Calculated properties

## TiO2 (titanium dioxide) (P6_222)
HSE06 results
calculated electronic band gap: 5.1 eV
lab value: TiO2 (tetragonal): band gap = 3.1 eV

## Ag3Cu7 (Pmmm), (110) surface, 4.0 Å film
WC results
calculated electronic band gap: 0.0 eV